Computed values

Q: What does HSE06 give for O vacancy with added H near the amorphous HfO2/amorphous SiO2 interface (model 2) (0.3 Å into the amorphous HfO2 from interface 1) (remark: one site in one model; this method missed its lab check)?
A: The transition level above valence band of amorphous HfO2 (+1/-1) is 4.36 eV.

Task: estimate the HISS result for missing O atom near the interface of amorphous HfO2 with amorphous Al2O3 (4.1 Å into the amorphous HfO2 from interface 1, at a site bonded to 3 Hf) (remark: one site in one model; the same calculation in HSE06 missed its lab check).
Answer: transition level above valence band of amorphous HfO2 (+1/0) 4.09 eV